{"compound": "cubic Cu", "space_group": "Fm3̄m", "system": "Ir-N pair (Ir on Cu's site and interstitial N), 108-site supercell, 3.16 Å apart, sharing 3 host neighbours, N beside 6 Cu", "method": "r²SCAN", "minimum N-Cu distance [Å]": 1.92}